{"compound": "bare (111) face of copper", "system": "reaction [C6H6N]* + HfCp(NMe2)3 → NMe2* + [C6H6N]Hf(C5H5)(NMe2)2 (HfCp(NMe2)3 = (cyclopentadienyl)tris(dimethylamido)hafnium) at a full inhibitor layer of aniline (bound by aniline → C6H6N* + ½ H2; 5.4 per nm²), less one molecule per cell,, 1.48 nm² supercell", "method": "r2SCAN+rVV10", "remark": "not checked against measurements; a higher saddle may lie on the way; a surface atom is drawn up, over an unknown barrier; an inhibitor lifts off the surface, over an unknown barrier; from a constrained structure, not a true saddle; the true top may be higher", "ΔE‡ relative to the separated reactants [eV]": 2.29, "E_TS − E_IS, with the adsorbed state as initial state (IS) [eV]": 2.90}